Calculated properties

| formula | space group | case | theory | remark | result |
|---|---|---|---|---|---|
| Fr2Se3 | Cc | neutral interstitial O atom (O_i), 30-atom cell | PBEsol | - | theoretical widest DOS gap near the Fermi level E_F 0.750 eV; theoretical HOMO-LUMO gap 0.750 eV |
| HfZrTiS4Se2 | Cm | - | r2SCAN+D3(BJ) | - | ΔH_f -1.66 eV/atom |
| Nb3CN2 | Cmc2_1 | - | HSE06 | - | density of states within about 0.4 eV of the Fermi energy 0.277 states/eV per atom |
| Ga2Al2PAs3 | Cm | neutral Ga vacancy (site 3 of 3), 32-atom cell | PBEsol | doubtful | total spin magnetic moment of the cell 0.152 μB; maximum local spin moment 0.081 μB |
| ordered Ta0.375Nb0.625N | P3m1 | O substitutional on N (O_N) (site 6 of 8), 4.17% O | r²SCAN | - | density of states within about 0.4 eV of the Fermi energy 0.073 states/eV per atom |
| RuAl6Si2 | P-62m | (10-10) surface, 17.5 Å film | PBEsol | - | work function φ 3.88 eV |
| Nb3WMo2 | Imma | (001) surface, 13.6 Å film | HSE06 | - | work function φ 4.67 eV |
| Cu6AlGe | P4/mmm | - | r²SCAN | - | volume per atom 12.2 Å3/atom |
| Sr2ScSbO6(010) slab | P2_1/c | 5.7 Å film | r2SCAN+rVV10 | - | VBM depth below vacuum 5.22 eV |
| Sn2Pt3S3Se7 | P3m1 | neutral Se vacancy (V_Se) (site 4 of 7), 45-atom cell, from the pure elements | r2SCAN+rVV10 | - | E_f 2.13 eV |
| TiSnPt2Se8 | P3m1 | neutral Se vacancy (V_Se) (site 1 of 8), 36-atom cell, from the pure elements | optB88-vdW | doubtful: it includes the strain energy of another functional's geometry | E_f 2.12 eV |
| RbAg2Cl3 | - | (010) slab, about 8 Å thick (on the ordered crystal's own axes) | SCAN+rVV10 | - | electron affinity χ 3.19 eV |
| ordered Mg0.125Zn0.875O | C2 | neutral Zn vacancy (V_Zn) (site 3 of 4), 32-atom cell | DD-PBE0 | - | theoretical widest DOS gap near the Fermi level E_F 1.748 eV; theoretical HOMO-LUMO gap 0.809 eV; total spin magnetic moment of the cell 2 μB; maximum local spin moment 0.555 μB |
| Y2PtPd5 | Pbam | neutral Pt-on-Y antisite, 32-atom cell | HSE06 | - | density of states within about 0.4 eV of the Fermi energy 0.397 states/eV per atom |
| CaLa4Se5 | I4/m | neutral interstitial C atom (C_i), 30-atom cell, from the pure elements | PET-MAD-S 1.6 (machine-learned potential) | - | E_f 1.65 eV |
| Ba2CaRuO6(110) slab | Fm-3m | 8.8 Å film | PBEsol | not the ground state | work function φ 4.13 eV |
| ordered GaTe0.5Se0.5 | P3m1 | 2D form, 3 layers | PBEsol+D3(BJ) | doubtful | electron affinity χ 3.79 eV |
| IrNiO4 | I41md | - | HSE12 | - | net spin moment 0.13 μ_B/atom |
| Cr3Pd7(100) slab | C2/m | 13.5 Å film | r2SCAN+rVV10 | not the ground state | net spin moment 1.10 μ_B/atom |
| Ba2In5Al3 | C222 | Sn substituting for Al (5-fold site), 1 in 9 | SG4 | doubtful: it includes the strain energy of another functional's geometry | substitution energy E_sub -0.23 eV |
| ZrSiC2 | P3m1 | Nb substitutional on Zr (Nb_Zr), 1 in 9 | r2SCAN-L | - | theoretical widest DOS gap near the Fermi level E_F 0.766 eV; theoretical HOMO-LUMO gap 0.000 eV |
| Sc5Ag4Zn | P4/mmm | - | MACE-MPA-0 (machine-learned potential) | - | volume per atom 20.1 Å3/atom |
| YSc3In2N6 | C2 | neutral Sc vacancy (site 3 of 3), 36-atom cell, from the pure elements | BLYP | doubtful: it includes the strain energy of another functional's geometry | E_f 8.42 eV |
| pyrite-type magnesium ditelluride(110) slab | - | 5.0 Å film | HSE06@PBE | - | theoretical band-gap energy 1.76 eV |